DFT results

DD-PBE0 on HSE06 geometries gives an Y atom occupying a Zr lattice site (Y_Zr) in zircon (ZrSiO4) (charge +1, spin 1, about C1 symmetry, nucleus: O with 1 Si at 1.66 Å and 2 Zr at 2.13 to 2.81 Å, 5.08 Å from the atom with the most spin) an isotropic hyperfine parameter a for ¹⁷O of -27.9 MHz, a uniaxial hyperfine constant b of the oxygen-17 nucleus (A∥ = a + 2b) of -45.6 MHz, a quadrupolar coupling constant χ of oxygen-17 of -9.70 MHz and a Voronoi spin population of the atom of 0.567 electrons.

DD-PBE0 on HSE06 geometries gives the Li-Li pair (Li_Mg–Li_Mg) in rock-salt magnesium oxide (charge -1, spin 1/2, about C2v symmetry, nucleus: O with 4 Mg at 2.09 to 2.13 Å and 2 Li at 2.33 to 2.34 Å, with the most spin) (remark: HSE06, which gave the structure, may spread the hole too far) an isotropic hyperfine parameter a for ¹⁷O of -44.5 MHz, a uniaxial hyperfine constant b of the oxygen-17 nucleus (A∥ = a + 2b) of -120 MHz, a quadrupolar coupling constant χ of oxygen-17 of -15.8 MHz and a Voronoi spin population of the atom of 0.798 electrons.

DD-PBE0 on HSE06 geometries gives the Ca-H pair (Ca_Al–H_i) in α-alumina (charge -1, spin 1/2, about C1 symmetry, nucleus: O with 4 Al at 1.86 to 2.01 Å and 1 H at 2.01 Å, 2.01 Å from the atom with the most spin) (remark: this charge is never the stable one) an isotropic hyperfine parameter a for ¹⁷O of -43.9 MHz, a uniaxial hyperfine constant b of the oxygen-17 nucleus (A∥ = a + 2b) of -9.94 MHz, a quadrupolar coupling constant χ of oxygen-17 of 2.14 MHz and a Voronoi spin population of the atom of 0.054 electrons.

r²SCAN on HSE06 geometries predicts that F on O's site next to La on Hf's site in HfZrO4 (space group Pc) (polar orthorhombic phase, Hf and Zr in alternate (001) planes, charge -1, spin 1/2, on the O site with 1 Hf and 2 Zr at a mean 2.11 Å, about C1 symmetry, nucleus: O with 2 Zr at 2.06 to 2.23 Å, 1 Hf at 2.15 Å and 1 La at 2.82 Å, 2.23 Å from the atom with the most spin) (remark: in a test radical the isotropic part was over 25% off the all-electron value) has an isotropic hyperfine parameter a for ¹⁷O of -8.85 MHz and a uniaxial hyperfine constant b of the oxygen-17 nucleus (A∥ = a + 2b) of -4.60 MHz.

r²SCAN on HSE06 geometries predicts that the Mg-Si pair (Mg_Zr–Si_Zr) in monoclinic zirconia (space group #14) (charge -1, spin 1/2, about C1 symmetry, nucleus: O with 2 Zr at 2.09 to 2.15 Å, with the most spin) (remark: this charge is never the stable one; in a test radical the isotropic part was over 25% off the all-electron value) has an isotropic hyperfine parameter a for ¹⁷O of -94.9 MHz and a uniaxial hyperfine constant b of the oxygen-17 nucleus (A∥ = a + 2b) of -120 MHz.

DD-PBE0 on HSE06 geometries predicts that the W-O pair (W_Hf–O_i) in monoclinic hafnium oxide (charge +1, spin 1/2, about C1 symmetry, nucleus: O with 1 O at 2.03 Å and 3 Hf at 2.09 to 2.19 Å, 2.03 Å from the atom with the most spin) (remark: this charge is never the stable one) has an isotropic hyperfine parameter a for ¹⁷O of -47.3 MHz, a uniaxial hyperfine constant b of the oxygen-17 nucleus (A∥ = a + 2b) of -67.5 MHz, a quadrupolar coupling constant χ of oxygen-17 of -4.16 MHz and a Voronoi spin population of the atom of 0.398 electrons.

PBEsol on HSE06 geometries predicts that a W atom occupying a Ge lattice site (W_Ge) in rutile germanium dioxide (space group #136) (charge +1, spin 1/2, about D2h symmetry, nucleus: O with 1 W at 1.92 Å and 2 Ge at 1.92 Å, 1.92 Å from the atom with the most spin, mean of 2 alike) has an isotropic hyperfine parameter a for ¹⁷O of 1.53 MHz, a uniaxial hyperfine constant b of the oxygen-17 nucleus (A∥ = a + 2b) of 1.14 MHz, a quadrupolar coupling constant χ of oxygen-17 of 4.52 MHz and a Voronoi spin population of the atom of 0.000 electrons.

PBEsol on HSE06 geometries gives Ti on In's site next to interstitial O in bixbyite In2O3 (space group Ia-3) (charge +2, spin 1/2, on the In site with 6 O at a mean 2.19 Å, about C1 symmetry, nucleus: O with 1 O at 1.31 Å, 1 Ti at 2.09 Å and 1 In at 2.29 Å, 1.31 Å from the atom with the most spin) an isotropic hyperfine parameter a for ¹⁷O of -15.7 MHz, a uniaxial hyperfine constant b of the oxygen-17 nucleus (A∥ = a + 2b) of -62.0 MHz, a quadrupolar coupling constant χ of oxygen-17 of -13.2 MHz and a Voronoi spin population of the atom of 0.364 electrons.

DFT-HSE06 predicts that the Al-F pair (Al_Si–F_O) in tetragonal HfSiO4 (hafnium silicate) (space group #141) (charge +1, spin 1/2, about C1 symmetry, nucleus: O with 1 Si at 1.63 Å and 2 Hf at 2.13 to 2.27 Å, 2.77 Å from the atom with the most spin) has an isotropic hyperfine parameter a for ¹⁷O of -3.92 MHz, a uniaxial hyperfine constant b of the oxygen-17 nucleus (A∥ = a + 2b) of -4.84 MHz, a quadrupolar coupling constant χ of oxygen-17 of -2.59 MHz, an EFG asymmetry parameter η of 0.80, a Voronoi spin population of the atom of 0.025 electrons and a site-projected net spin of s character (PAW sphere) of 0.001 electrons.

DFT-HSE06 gives the F-Mg pair (F_O–Mg_Ga) in beta-gallium oxide (charge +1, spin 1/2, on the O site with 3 Ga at a mean 1.91 Å and the Ga site with 6 O at a mean 2.00 Å, about C1 symmetry, nucleus: O with 3 Ga at 1.84 to 1.97 Å, 3.04 Å from the atom with the most spin) an isotropic hyperfine parameter a for ¹⁷O of -3.91 MHz, a uniaxial hyperfine constant b of the oxygen-17 nucleus (A∥ = a + 2b) of -4.04 MHz, a quadrupolar coupling constant χ of oxygen-17 of 4.67 MHz, an EFG asymmetry parameter η of 0.45, a Voronoi spin population of the atom of 0.021 electrons and a site-projected net spin of s character (PAW sphere) of 0.001 electrons.

DD-PBE0 on HSE06 geometries gives the P-Sn pair (P_Si–Sn_Si) in alpha-quartz silica (space group #154) (charge 0, spin 1/2, about C1 symmetry, nucleus: O with 1 Si at 1.59 Å and 1 Sn at 1.96 Å, 1.96 Å from the atom with the most spin) an isotropic hyperfine parameter a for ¹⁷O of -57.9 MHz, a uniaxial hyperfine constant b of the oxygen-17 nucleus (A∥ = a + 2b) of -8.37 MHz, a quadrupolar coupling constant χ of oxygen-17 of -5.00 MHz and a Voronoi spin population of the atom of 0.050 electrons.

PBEsol on HSE06 geometries predicts that the F-O pair (F_O–O_N) in sinoite (disilicon dinitride oxide) (charge +1, spin 1/2, about C1 symmetry, nucleus: O with 2 Si at 1.60 to 1.63 Å, 3.78 Å from the atom with the most spin) (remark: this charge is never the stable one) has an isotropic hyperfine parameter a for ¹⁷O of -7.09 MHz, a uniaxial hyperfine constant b of the oxygen-17 nucleus (A∥ = a + 2b) of -0.58 MHz, a quadrupolar coupling constant χ of oxygen-17 of -4.89 MHz and a Voronoi spin population of the atom of 0.004 electrons.

DD-PBE0 on HSE06 geometries predicts that the F-vacancy pair (F_O–V_Y) in cubic yttrium oxide (space group #206) (charge -1, spin 1/2, on the Y site with 6 O at a mean 2.28 Å, about C1 symmetry, nucleus: O with 4 Y at 2.27 to 2.37 Å, 2.76 Å from the atom with the most spin) (remark: this charge is never the stable one) has an isotropic hyperfine parameter a for ¹⁷O of -5.96 MHz, a uniaxial hyperfine constant b of the oxygen-17 nucleus (A∥ = a + 2b) of -6.87 MHz, a quadrupolar coupling constant χ of oxygen-17 of -0.54 MHz and a Voronoi spin population of the atom of 0.037 electrons.

DD-PBE0 on HSE06 geometries predicts that In on Sn's site in rutile SnO2 (space group P42/mnm) (charge 0, spin 1/2, about Cs symmetry, nucleus: O with 2 Sn at 2.15 to 2.17 Å and 1 In at 2.29 Å, with the most spin) has an isotropic hyperfine parameter a for ¹⁷O of -51.2 MHz, a uniaxial hyperfine constant b of the oxygen-17 nucleus (A∥ = a + 2b) of -131 MHz, a quadrupolar coupling constant χ of oxygen-17 of -13.5 MHz and a Voronoi spin population of the atom of 0.891 electrons.

PBEsol on HSE06 geometries gives the Mg-vacancy pair (Mg_Ti–V_O) in rutile (titanium dioxide) (charge +1, spin 1/2, about C1 symmetry, nucleus: O with 3 Ti at 1.93 to 2.14 Å, 2.58 Å from the atom with the most spin) (remark: this charge is never the stable one) an isotropic hyperfine parameter a for ¹⁷O of -6.98 MHz, a uniaxial hyperfine constant b of the oxygen-17 nucleus (A∥ = a + 2b) of -11.5 MHz, a quadrupolar coupling constant χ of oxygen-17 of -1.38 MHz and a Voronoi spin population of the atom of 0.073 electrons.

r²SCAN on HSE06 geometries gives Te on O's site in wurtzite ZnO (space group P63mc) (charge +1, spin 1/2, about C1 symmetry, nucleus: O with 4 Zn at 1.95 to 1.99 Å, 3.42 Å from the atom with the most spin) (remark: in a test radical the isotropic part was over 25% off the all-electron value) an isotropic hyperfine parameter a for ¹⁷O of -11.9 MHz and a uniaxial hyperfine constant b of the oxygen-17 nucleus (A∥ = a + 2b) of -6.38 MHz.